DFT results

formula	symmetry	method	result
Ba2Be2O(BO3)2	No. 188	r2SCAN shifted to the HSE06 gap	n_∞ 1.71; high-frequency dielectric constant ε_∞ 2.93; refractive index at 589 nm 1.73; Δn(λ → ∞) 0.033; birefringence (λ = 589 nm) 0.034; Abbe no. 61
Sr22Nb10O47	No. 1	r2SCAN shifted to the HSE06 gap	n_∞ 1.92; high-frequency dielectric constant ε_∞ 3.70; refractive index at 589 nm 1.96; Δn(λ → ∞) 0.022; birefringence (λ = 589 nm) 0.024; Abbe no. 35
C14H14Cl2FeN3O3	No. 2	r2SCAN+rVV10 shifted to the HSE06 gap	n_∞ 1.76; high-frequency dielectric constant ε_∞ 3.11; refractive index at 589 nm 1.81; Δn(λ → ∞) 0.277; birefringence (λ = 589 nm) 0.299; Abbe no. 23
PuCl3 (plutonium trichloride)	No. 176	r2SCAN shifted to the HSE06 gap	n_∞ 1.89; high-frequency dielectric constant ε_∞ 3.56; refractive index at 589 nm 1.92; Δn(λ → ∞) 0.061; birefringence (λ = 589 nm) 0.075; Abbe no. 29
Na2PbUF8	No. 47	r2SCAN+U shifted to the HSE06 gap	n_∞ 1.57; high-frequency dielectric constant ε_∞ 2.47; refractive index at 589 nm 1.59; Δn(λ → ∞) 0.025; birefringence (λ = 589 nm) 0.028; Abbe no. 53
C8HN4O2Rb	No. 14	r2SCAN+rVV10 shifted to the HSE06 gap	n_∞ 1.93; high-frequency dielectric constant ε_∞ 3.71; refractive index at 589 nm 2.22; Δn(λ → ∞) 0.686; birefringence (λ = 589 nm) 1.271; photon energy hν at the 1 per micron onset of direct absorption 2.38 eV
Rb3B6O10Br	No. 160	r2SCAN shifted to the HSE06 gap	n_∞ 1.61; high-frequency dielectric constant ε_∞ 2.58; refractive index at 589 nm 1.62; Δn(λ → ∞) 0.037; birefringence (λ = 589 nm) 0.039; Abbe no. 65
C12H16ClN3O2S	No. 2	r2SCAN+rVV10 shifted to the HSE06 gap	n_∞ 1.79; high-frequency dielectric constant ε_∞ 3.21; refractive index at 589 nm 1.85; Δn(λ → ∞) 0.416; birefringence (λ = 589 nm) 0.490; Abbe no. 20
LuPoBr	No. 59	r2SCAN+rVV10 shifted to the HSE06 gap	n_∞ 2.56; high-frequency dielectric constant ε_∞ 6.55; refractive index at 589 nm 2.89; Δn(λ → ∞) 0.406; birefringence (λ = 589 nm) 0.677; photon energy hν at the 1 per micron onset of direct absorption 2.52 eV
C6H16Cl4N4Pt	No. 14	r2SCAN+rVV10 shifted to the HSE06 gap	n_∞ 1.79; high-frequency dielectric constant ε_∞ 3.20; refractive index at 589 nm 1.83; Δn(λ → ∞) 0.067; birefringence (λ = 589 nm) 0.073; Abbe no. 25
Ag6PdF8	P-31m	r2SCAN shifted to the HSE06 gap	n_∞ 1.89; high-frequency dielectric constant ε_∞ 3.56; refractive index at 589 nm 1.96; Δn(λ → ∞) 0.009; birefringence (λ = 589 nm) 0.007; photon energy hν at the 1 per micron onset of direct absorption 2.96 eV
Li2O2 (lithium peroxide)	No. 189	r2SCAN shifted to the HSE06 gap	n_∞ 1.63; high-frequency dielectric constant ε_∞ 2.65; refractive index at 589 nm 1.64; Δn(λ → ∞) 0.347; birefringence (λ = 589 nm) 0.363; Abbe no. 64
K2UAs2O9	No. 59	r2SCAN shifted to the HSE06 gap	n_∞ 1.67; high-frequency dielectric constant ε_∞ 2.80; refractive index at 589 nm 1.69; Δn(λ → ∞) 0.070; birefringence (λ = 589 nm) 0.068; Abbe no. 47
Tl4Pm3YS8	R-3m	r2SCAN+rVV10 shifted to the HSE06 gap	n_∞ 2.58; high-frequency dielectric constant ε_∞ 6.65; refractive index at 589 nm 2.76; Δn(λ → ∞) 0.050; birefringence (λ = 589 nm) 0.064; photon energy hν at the 1 per micron onset of direct absorption 3.05 eV
CaPb2Br6	No. 166	r2SCAN shifted to the HSE06 gap + SOC	n_∞ 2.12; high-frequency dielectric constant ε_∞ 4.48; refractive index at 589 nm 2.23; Δn(λ → ∞) 0.063; birefringence (λ = 589 nm) 0.080; Abbe no. 12
C4H11ClSi	No. 33	r2SCAN+rVV10 shifted to the HSE06 gap	n_∞ 1.58; high-frequency dielectric constant ε_∞ 2.49; refractive index at 589 nm 1.59; Δn(λ → ∞) 0.071; birefringence (λ = 589 nm) 0.075; Abbe no. 56
As2TeSe2	No. 166	r2SCAN+rVV10 shifted to the HSE06 gap	n_∞ 6.21; high-frequency dielectric constant ε_∞ 38.6; refractive index at 589 nm 6.80; Δn(λ → ∞) 0.579; birefringence (λ = 589 nm) 1.112; photon energy hν at the 1 per micron onset of direct absorption 0.64 eV
AuSe2O5	No. 15	r2SCAN+rVV10 shifted to the HSE06 gap	n_∞ 2.25; high-frequency dielectric constant ε_∞ 5.07; refractive index at 589 nm 3.09; Δn(λ → ∞) 0.357; birefringence (λ = 589 nm) 2.308; photon energy hν at the 1 per micron onset of direct absorption 1.99 eV
KTlGeF6	No. 149	r2SCAN shifted to the HSE06 gap	n_∞ 1.49; high-frequency dielectric constant ε_∞ 2.21; refractive index at 589 nm 1.50; Δn(λ → ∞) 0.008; birefringence (λ = 589 nm) 0.008; Abbe no. 48
NaPbBiO3	No. 11	r2SCAN+rVV10 shifted to the HSE06 gap	n_∞ 2.28; high-frequency dielectric constant ε_∞ 5.21; refractive index at 589 nm 2.41; Δn(λ → ∞) 0.189; birefringence (λ = 589 nm) 0.234; Abbe no. 13
RbNa2Np2O7	No. 139	r2SCAN shifted to the HSE06 gap	n_∞ 2.00; high-frequency dielectric constant ε_∞ 3.98; refractive index at 589 nm 2.06; Δn(λ → ∞) 0.051; birefringence (λ = 589 nm) 0.086; Abbe no. 18
Cu2FeGeS4	No. 31	r2SCAN shifted to the HSE06 gap	n_∞ 2.80; high-frequency dielectric constant ε_∞ 7.86; refractive index at 589 nm 3.58; Δn(λ → ∞) 0.110; birefringence (λ = 589 nm) 0.456; photon energy hν at the 1 per micron onset of direct absorption 2.08 eV
GdScS3	No. 62	r2SCAN shifted to the HSE06 gap	n_∞ 2.60; high-frequency dielectric constant ε_∞ 6.76; refractive index at 589 nm 2.79; Δn(λ → ∞) 0.065; birefringence (λ = 589 nm) 0.084; Abbe no. 10
PbTa4O11	No. 155	r2SCAN shifted to the HSE06 gap	n_∞ 2.22; high-frequency dielectric constant ε_∞ 4.94; refractive index at 589 nm 2.29; Δn(λ → ∞) 0.058; birefringence (λ = 589 nm) 0.066; Abbe no. 25